Computed values

Within HSE06 on r²SCAN geometries, a Zn atom (bonded to 4 O; 3.44 Å from the defect) at interstitial H (charge -1; as H on metal; nearest metals Zn at 1.6 Å, Zn at 1.7 Å, In at 3.3 Å, Zn at 3.4 Å and Zn at 3.4 Å) in InGaZnO4 in a low-density amorphous state at 5.24 g/cm³ (remark: such values missed their lab check; a learned potential made the glass; usually not the lowest form at this charge) is found to have a zinc-67 quadrupolar coupling C_Q of -19.0 MHz.